Calculated properties

Crystal; Space group; System; Functional; Remark; Result
Nb2Fe7; Fmmm; -; OFR2; doubtful: it includes the strain energy of another functional's geometry; formation energy -0.07 eV/atom
SrInAlS4; P4/nbm; on the lattice of SrGaAlS4; GW (G₀W₀@r2SCAN); -; calculated band gap 4.36 eV
CsAgAu2Se2; C2/m; (001) plane strained biaxially by +1.6%; DD-RSH-CAM; -; calculated band gap 3.39 eV
Bi2Sn3As6; R3m; -; vdW-DF-cx; -; calculated band gap 0.00 eV
Ir3CuAl6; P3m1; (0001) plane strained biaxially by +1%; r²SCAN; -; volume 15.6 Å³/atom
Zn6SnSSe6; R3m; -; HISS; -; volume 26.9 Å³/atom
C18H19F2FeN6O3S2; Cc; -; rVV10; doubtful: the run may have ended in a false, metastable or unconverged electronic or spin state; magnetic moment 0.10 μB/atom
C5H10N2O7P2; P-1; -; rVV10; doubtful; electron effective mass 7.96 m_e
Ti8Fe6IrPt; I4/mmm; (110) plane strained biaxially by -3%; HSE12s; -; density of states within about 0.4 eV of the Fermi level 0.385 states/eV per atom
MoAu4Ni3; I4/mmm; at 6 GPa; r²SCAN; -; magnetic moment 0.40 μB/atom
Cd3NbAu4; P4/mmm; -; r²SCAN; -; formation energy -0.19 eV/atom
NbNiNO; P4/nmm; -; PBEsol; -; formation energy -0.84 eV/atom